{"compound": "SnS6", "space_group": "P-1", "method": "r2SCAN+rVV10", "net magnetization [μ_B/atom]": 0.00}
{"compound": "AlGe2N3", "space_group": "Pca21, No. 29", "method": "r2SCAN+rVV10", "volumetric mass density [g/cm^3]": 4.73, "ΔE vs. competing phases [meV atom⁻¹]": 78, "energy of cohesion [eV per atom]": 4.99}